Calculated properties

compound  system  method  remark  ⁶⁹Ga isotropic hyperfine coupling constant [MHz]  smallest-magnitude principal component of the ⁶⁹Ga HFC tensor [MHz]  intermediate-magnitude principal component of the gallium-69 hyperfine interaction [MHz]  principal value of A(⁶⁹Ga) with the largest magnitude [MHz]
low-density a-InGaZnO4 (ρ = 5.53 g/cm³)  Ga atom (neighbours O at 1.84, 1.85 and 1.86 Å; nearest metal Zn at 3.15 Å; 1.89 Å from the defect) with the most spin in its sphere at an O vacancy (charge +1; the missing O was bonded to 2 In and 1 Ga; nearest metals Ga at 1.9 Å, In at 1.9 Å, In at 2.5 Å, Zn at 3.2 Å and In at 3.5 Å)  LAK on r2SCAN geometries  not checked against measurements; a learned potential made the glass; the isotropic part lacks core polarization; this form is never the stable one in HSE06  1020  966  971  1124
amorphous-phase Ga2O3  Ga atom (neighbours O at 1.81, 1.85, 1.85 and 1.87 Å; nearest metal Ga at 2.90 Å; 4.75 Å from the defect) at an O vacancy holding one H (charge 0; as H on metal; the missing O was bonded to 3 Ga; nearest metals Ga at 1.7 Å, Ga at 1.8 Å, Ga at 2.1 Å, Ga at 3.4 Å and Ga at 3.4 Å)  r²SCAN  not checked against measurements; a learned potential made the glass; this method's Ga and In couplings were 30 to 70% too small in two measured radicals; the isotropic part lacks core polarization; this form is never the stable one in HSE06  39.7  37.6  37.7  43.7
amorphous Ga-Zn-O with Ga:Zn = 5:1  Ga atom (neighbours O at 1.85, 1.87, 1.93 and 1.96 Å; nearest metal Ga at 2.85 Å; 2.28 Å from the defect) at an O vacancy holding one H (charge 0; as H on metal; the missing O was bonded to 3 Ga; nearest metals Ga at 1.7 Å, Ga at 2.2 Å, Ga at 2.3 Å, Zn at 3.2 Å and Ga at 3.5 Å)  LAK on r2SCAN geometries  not checked against measurements; a learned potential made the glass; the isotropic part lacks core polarization; this form is never the stable one in HSE06  274  250  252  321
amorphous In-Ga-O with In:Ga = 1:5  Ga atom (neighbours O at 1.83, 1.91 and 1.91 Å; nearest metal Ga at 3.04 Å; 1.8 Å from the defect) with the most spin in its sphere at an O vacancy (charge +1; the missing O was bonded to 3 Ga; nearest metals Ga at 1.8 Å, Ga at 1.8 Å, Ga at 2.1 Å, Ga at 3.6 Å and Ga at 3.7 Å)  LAK on r2SCAN geometries  not checked against measurements; a learned potential made the glass; the isotropic part lacks core polarization; this form is never the stable one in HSE06  2518  2448  2449  2658